Calculated properties

trigonal IrRu (P-3m1), (10-10)-oriented surface, 4.7 Å thin film
functional: r2SCAN+rVV10
remark: doubtful: it includes the strain energy of another functional's geometry
surface energy σ: 3.13 J/m²

CrRu2 (C2/m), (100) surface, 4.6 Å film
functional: HSE06 hybrid DFT
theoretical energy band gap: 0.00 eV

monoclinic MoS6W2 (Cm), 2D form, 1-layer
functional: HSE06@PBE
electron affinity (EA): 3.75 eV

Pt2Ni3 (I4/mmm)
functional: HSE06 hybrid DFT
density of states within about 0.2 eV of the Fermi energy: 0.377 states/eV per atom
DOS spin polarization near EF: -29.97 %
largest local spin magnetic moment μ_spin: 1.186 μ_B

trigonal I2Mg (P3m1), 2D form, 1-layer
functional: PBEsol+D3(BJ)
directional harmonic mean hole mass ⟨1/mh*⟩⁻¹: 0.935 m_e

tetragonal AgAlZr (I4mm), (110)-oriented surface, 10.7 Å thin film
functional: DFT-LDA
remark: doubtful: it includes the strain energy of another functional's geometry
surface energy σ: 1.70 J/m²

monoclinic Na2O3Ti (C2/c), (001)-oriented surface, 5.0 Å thin film
functional: r2SCAN meta-GGA
surface energy σ: 0.89 J/m²

monoclinic CdMg5S6 (C2/m), (010)-oriented surface, 16.6 Å thin film
functional: WC
electron affinity (EA): 3.26 eV

AlIn14Ga9Se24 (P31m)
functional: HSE06+D3(BJ)
theoretical largest energy gap near the Fermi level: 1.273 eV
theoretical gap between the highest occupied and lowest unoccupied levels: 1.273 eV

monoclinic FKSe2Zr (P21/m), (010)-oriented surface, 3.8 Å thin film
functional: HISS
ionization potential: 6.77 eV

trigonal Pt2SSe7Ti2 (P3m1), substitutional Te on the Se site (site 6 of 7), 1 of 21 replaced
functional: rev-vdW-DF2
remark: doubtful: it includes the strain energy of another functional's geometry
energy of substitution: 0.63 eV

trigonal CoFe2O9Sr3 (P-3m1), substitutional Ca on the Sr site (site 2 of 2), 1 of 9 replaced
functional: SOGGA
density of states within about 0.4 eV of the Fermi energy: 0.348 states/eV per atom
DOS spin polarization near EF: -51.78 %
total magnetization of the cell: 27.95 μ_B
largest local spin magnetic moment μ_spin: 2.689 μ_B

orthorhombic FeLaSi2 (Cmcm)
functional: optB88-vdW
remark: doubtful: it includes the strain energy of another functional's geometry
formation energy per atom: -0.59 eV per atom

tetragonal CrPd6Pt (P4/mmm), substitutional Ga on the Pt site, 1 of 4 replaced
functional: r2SCAN meta-GGA
density of states within about 0.4 eV of the Fermi energy: 1.187 states/eV per atom
DOS spin polarization near EF: 36.47 %
largest local spin magnetic moment μ_spin: 3.495 μ_B

trigonal GeILa (P-3m1)
functional: HSEsol+SOC
density of states within about 0.2 eV of the Fermi energy: 0.285 states/eV per atom

hexagonal Co3Zn (P-6m2)
functional: r2SCAN+rVV10
density of states within about 0.2 eV of the Fermi energy: 0.810 states/eV per atom
avg. Fermi velocity vF: 2.847 10⁵ m/s
DOS spin polarization near EF: -64.81 %
largest local spin magnetic moment μ_spin: 1.928 μ_B

Rb2PdP2 (Cmcm), (100) surface, 13.0 Å film
functional: r2SCAN meta-GGA
average nearest-neighbor distance: 2.692 Å
z_max − z_min of the slab's atomic positions: 11.49 Å
shortest nearest-neighbor distance: 2.174 Å

Sr3Ta2O7 (I4/mmm), neutral Ta vacancy, 24-atom cell
functional: HSE06 hybrid DFT
density of states within about 0.4 eV of the Fermi energy: 0.260 states/eV per atom

2H-BaNiO3, substitutional Re on the Ni site, 1 of 6 replaced
functional: vdW-DF-cx
total magnetization of the cell: 3 μ_B
largest local spin magnetic moment μ_spin: 0.889 μ_B

orthorhombic InO4Ta (Pnc2), substitutional Hg on the In site, 1 of 4 replaced
functional: HSE06 hybrid DFT
theoretical largest energy gap near the Fermi level: 2.806 eV
theoretical gap between the highest occupied and lowest unoccupied levels: 1.471 eV
total magnetization of the cell: 1 μ_B
largest local spin magnetic moment μ_spin: 0.263 μ_B

HgTl2SnI4 (C2/m)
functional: GGA-PBEsol
theoretical largest energy gap near the Fermi level: 1.150 eV
theoretical gap between the highest occupied and lowest unoccupied levels: 1.150 eV

CrSeI (P21/m), Sb substituting for Se, 1 in 8
functional: vdW-DF-cx+U
remark: doubtful: the moment doesn't fit the electron count, so bands are partly filled on this k-mesh
total magnetization of the cell: 23.53 μ_B
largest local spin magnetic moment μ_spin: 3.430 μ_B

WIrCo2 (Cmcm), (010) surface, 8.9 Å film
functional: GGA-PBEsol
surface energy σ: 3.51 J/m²

In2SeS (Pmn21), sheet, 1 layer
functional: rVV10
formation energy per atom: -0.48 eV per atom